Compound & Symmetry & Method & Result \\
\hline
TiCuGe & P63/mmc & r2SCAN & formation energy per atom -0.4 eV per atom \\
NaVH$_{4}$ & #129 & r2SCAN & atomic volume 9 Å³ per atom \\
CsCuF$_{4}$ & #189 & r2SCAN & maximum on-site magnetic moment 1.13 μ_B; magnetization 0.00 T; lowest energy among non-FM spin configurations, referenced to FM -214 meV per magnetic atom \\
YCuMgS$_{3}$ & #63 & r²SCAN+rVV10 & D$_{calc}$ 4.23 g/cm^3; energy above the convex hull of competing phases 54 meV/atom; cohesive energy 4.85 eV per atom \\